Crystal & Space group & Case & Method & Atomic magnetic moment of beryllium [μ_B] & Relaxation volume ΔV$_{rel}$ [Å3] & Nearest Be–Hf separation [angstrom] \\
\hline
hafnium metal & P6$_{3}$/mmc, No. 194 & substitutional Be dopant & DFT-r2SCAN & 0 & -11.4 & 3.04 \\